chalcopyrite CuGaTe2 (I-42d)
functional: PBEsol
median energy of the optical transitions: 2.814 eV

tetragonal rutile tin dioxide
functional: mTASK
median energy of the optical transitions: 11.37 eV

lead zirconate (R-3c, No. 167)
functional: HSE06
median energy of the optical transitions: 7.738 eV

Sc2SiGeO7 (Imma)
functional: PBEsol
remark: doubtful: two programs disagree under PBEsol
median energy of the optical transitions: 8.255 eV

MgSn2O3 (C2/m, No. 12)
functional: r2SCAN-L
median energy of the optical transitions: 4.861 eV

chalcopyrite zinc silicon arsenide, Sn_{Si}, substitution level 1/8
functional: r2SCAN
median energy of the optical transitions: 4.188 eV

ordered ZnAs1.25P0.75 (P1, No. 1)
functional: HSE06
median energy of the optical transitions: 4.895 eV

Ru2OsP12 (P1)
functional: r2SCAN+rVV10
median energy of the optical transitions: 4.414 eV

CaPb3Mo2O10 (Pmm2, No. 25)
functional: rev-vdW-DF2
median energy of the optical transitions: 5.907 eV

alpha-beryllium oxide
functional: MS2
median energy of the optical transitions: 14.77 eV

NaAgAlBS4 (C2)
functional: HSE06+BSE
median energy of the optical transitions: 6.362 eV

ordered Al0.5Ga0.5Te0.25Se0.25S0.5 (Cm, No. 8)
functional: PBE0
median energy of the optical transitions: 6.582 eV

calcium hydride fluoride (F-43m, No. 216)
functional: r2SCAN+rVV10
median energy of the optical transitions: 9.210 eV

Ra2Na3AgSi2S8 (P2, No. 3)
functional: HSE06
median energy of the optical transitions: 7.609 eV

T-YTaO4 (I41/a)
functional: HSE06
median energy of the optical transitions: 10.77 eV

YGa3Al2N6 (P2, No. 3)
functional: PBEsol
remark: doubtful: it relaxed to a cell whose proportions differ from the given one's by over 8%
median energy of the optical transitions: 6.619 eV